First-principles data

formula  symmetry  case  theory  remark  result
Al3CoY3Si2  P-62m  -  DFT-PBEsol  -  electrical resistivity at 300 K 33 uOhm cm
Co2CaSi2  I4/mmm  +2.4% equibiaxial strain in (001), other strain components zero  PET-MAD-S 1.6 (machine-learned potential)  -  strain-induced change in total energy 15.19 meV/atom; ⟨σ∥⟩ (tension positive) 6.532 GPa
Mg4ZnSe5  R3m  +1.5% uniaxial strain along [1-100]  DFT-r2SCAN  -  strain-induced change in total energy 0.978 meV/atom; uniaxial stress σ (positive in tension) 0.828 GPa
AlAuO2  Pna2_1  -  AM05  doubtful: it relaxed to a cell whose proportions differ from the given one's by over 8%  atomic volume 13 Å^3/atom